Simulation summary

CI₅NS₂ in P1̄ by rev-vdW-DF2 -> calculated direct band gap 1.098 eV